Compound & Case & Functional & Remark & Nearest-neighbor distance from the molecule's F to inhibitor H [Å] & Δz of the precursor's Mo from the undisturbed layer's top heavy atom, positive above it [Å] & Bader net charge of the adsorbate [e] \\
\hline
bare TiN(100) surface & MoF6 adsorbed on a full inhibitor layer of ethanol (bound by EtOH → C2H5O* + ½ H2; 6.7 per nm²), 1.78 nm² of surface per supercell & r2SCAN+rVV10 & it binds more strongly between the inhibitors; its electronic state is in doubt; the adsorbed precursor is ionized, so this holds only at about one per cell & 2.17 & 2.3 & -0.81 \\